According to DFT-HSE06, BaCaSb2N2 (space group P-4m2) (remark: doubtful) has a density of states within about 0.2 eV of the Fermi level of 0.309 states/eV per atom. At the DFT-PBEsol level, Mg2HfGe3O10 (space group Cm) shows a mean electron effective mass of 0.39 m_e.